Simulation summary

Q: What does r2SCAN meta-GGA give for orthorhombic YbCdTiSbO7 in Imma, orthorhombic?
A: The volume per atom is 12.0 Å3/atom.

Task: estimate the r2SCAN+rVV10 shifted to the HSE06 gap result for RbGdCdS3 in Cmcm.
Answer: photon energy at which the direct absorption coefficient reaches 1 μm⁻¹ 3.71 eV, computed offset of the absorption onset above the band gap 0.08 eV, photon energy at which the direct absorption coefficient reaches 10 μm⁻¹ 3.90 eV, direct absorption coefficient at 589 nm 0.00 per μm and limiting efficiency of a 0.5-micrometre-thick solar cell based on the direct absorption spectrum 0.5 %

Task: estimate the r2SCAN meta-GGA result for orthorhombic La2Ni2Ga in Immm, orthorhombic.
Answer: closest Ni–Ga contact distance 2.58 Å and closest La–Ni contact distance 2.93 Å

Task: estimate the r2SCAN meta-GGA result for trigonal RaBPO5 in P3221, trigonal.
Answer: volume per atom 13.5 Å3/atom

Q: What does r2SCAN meta-GGA give for tetragonal La2PdGa3Ge4 in P-4m2, tetragonal?
A: The CIE 1976 lightness is 82, the CIELAB a* (+ red, − green) is 0.00, the CIELAB b* is 1 and the metric chroma C*_ab is 1.

Task: estimate the r2SCAN meta-GGA result for monoclinic Pt2Cu3 in C2/m, monoclinic.
Answer: bulk elastic modulus 203 GPa

Task: estimate the r2SCAN meta-GGA result for the 151Eu Mössbauer parameters of orthorhombic CsEu(BH4)3 in P21212, orthorhombic.
Answer: Eu isomer shift δ (vs. EuF3) -13.9 mm/s, e²qQ for Eu 2.94 mm/s, principal EFG component V_zz at the Eu site 2.34 ×10²¹ V/m² and asymmetry parameter of the electric field gradient at Eu 0.44

Task: estimate the r2SCAN meta-GGA result for Sr2In2O5 in C2/m.
Answer: mean atoms-in-molecules (AIM) charge on Sr 1.57 e, mean atoms-in-molecules (AIM) charge on In 1.88 e and mean atoms-in-molecules (AIM) charge on O -1.38 e

Q: What does r2SCAN meta-GGA give for orthorhombic Tl5SbO5 in Cmc21, orthorhombic?
A: The mean atoms-in-molecules (AIM) charge on Tl is 0.66 e, the mean atoms-in-molecules (AIM) charge on Sb is 2.96 e and the mean atoms-in-molecules (AIM) charge on O is -1.25 e.

Task: estimate the r2SCAN meta-GGA result for orthorhombic Au5ZnGa in Cmcm, orthorhombic.
Answer: reflectance at 450 nm 62 %, reflectance at 550 nm 66 %, reflectance at 633 nm 71 % and reflectance at 650 nm 72 %

Task: estimate the r2SCAN+rVV10 shifted to the HSE06 gap result for monoclinic C12H12CuN4O4 in C2/c, monoclinic.
Answer: refractive index for 589 nm light polarised parallel to the b-axis 1.74, index of refraction at 589 nm along a principal axis tilted 33° from a 1.76 and RI at 589 nm (36° from the c axis) 1.88

Task: estimate the r2SCAN+U result for trigonal CaScPuO6 in P-31c, trigonal.
Answer: net magnetization 0.093 T